harmonic transition-state theory on optB88-vdW//rev-vdW-DF2 predicts that the reaction (MeCp)* → cyclo[C(CH2)CHCHCHCH]* + H* on Ru(0001) (remark: the same calculation in rev-vdW-DF2 missed its lab check on barriers) has a log10 k_fwd (s⁻¹) at 200 °C of 10.8, a log10 k_fwd (s⁻¹) at 300 °C of 11.1, a log10 k_fwd (s⁻¹) at 400 °C of 11.4 and a base-10 logarithm of the per-site reverse rate constant in s⁻¹ at 300 °C and unit coverages of 6.4.
harmonic transition-state theory on RPBE//rev-vdW-DF2 predicts that Ir(cyclo-CCHCHCHCH)(CO)2* → Ir(CO)2* + cyclo-CCHCHCHCH* on Ir(211) (remark: no saddle, and the path may rise further) has a log10 k_fwd (s⁻¹) at 200 °C of 8.4, a log10 k_fwd (s⁻¹) at 300 °C of 9.1, a log10 k_fwd (s⁻¹) at 400 °C of 9.6 and a base-10 logarithm of the per-site reverse rate constant in s⁻¹ at 300 °C and unit coverages of 11.1.
harmonic transition-state theory on optB88-vdW//rev-vdW-DF2 predicts that cyclo[CH2CH2CH2CHCHCH]* → chd* + H* on Mo(111) (chd: 1,3-cyclohexadiene) (remark: the same calculation in rev-vdW-DF2 missed its lab check on barriers) has a log10 k_fwd (s⁻¹) at 200 °C of 11.5, a log10 k_fwd (s⁻¹) at 300 °C of 11.8, a log10 k_fwd (s⁻¹) at 400 °C of 12.0 and a base-10 logarithm of the per-site reverse rate constant in s⁻¹ at 300 °C and unit coverages of 7.2.
harmonic transition-state theory on rev-vdW-DF2 gives the elementary step CCHCHCCHO* + * → CCHCHCCO* + H* on Rh(211) (remark: this method missed its lab check on barriers) a log10 k_fwd (s⁻¹) at 200 °C of 6.0, a log10 k_fwd (s⁻¹) at 300 °C of 7.3, a log10 k_fwd (s⁻¹) at 400 °C of 8.2 and a base-10 logarithm of the per-site reverse rate constant in s⁻¹ at 300 °C and unit coverages of 4.8.
harmonic transition-state theory on optB88-vdW//rev-vdW-DF2 predicts that the reaction Mo(OH)* + H* → Mo* + H2O* on Mo/N-terminated β-Mo2N(001) (remark: the same calculation in rev-vdW-DF2 missed its lab check on barriers; the saddle is only one stage's, and another may be higher; a much lower path may exist; DFT didn't follow the whole path) has a 200 °C forward rate constant per site at unit coverages, log10(k/s⁻¹) of -10.2, a 300 °C forward rate constant per site at unit coverages, log10(k/s⁻¹) of -6.4, a 400 °C forward rate constant per site at unit coverages, log10(k/s⁻¹) of -3.7 and a base-10 logarithm of the per-site reverse rate constant in s⁻¹ at 300 °C and unit coverages of 6.8.
harmonic transition-state theory on rev-vdW-DF2 gives the reaction CCC* → C2* + C* on Al-terminated θ-CuAl2(001) (remark: this method missed its lab check on barriers; the surface itself rearranges; a much lower path may exist) a log10 k_fwd (s⁻¹) at 200 °C of -0.6, a log10 k_fwd (s⁻¹) at 300 °C of 1.8, a log10 k_fwd (s⁻¹) at 400 °C of 3.5 and a base-10 logarithm of the per-site reverse rate constant in s⁻¹ at 300 °C and unit coverages of 2.0.
harmonic transition-state theory on rev-vdW-DF2 predicts that the dissociation of adsorbed CH2CCHC into adsorbed CH2CCC and H on the Co/Si-terminated CoSi(100) surface (remark: this method missed its lab check on barriers) has a log10 k_fwd (s⁻¹) at 200 °C of 2.1, a log10 k_fwd (s⁻¹) at 300 °C of 4.0, a log10 k_fwd (s⁻¹) at 400 °C of 5.4 and a base-10 logarithm of the per-site reverse rate constant in s⁻¹ at 300 °C and unit coverages of 8.6.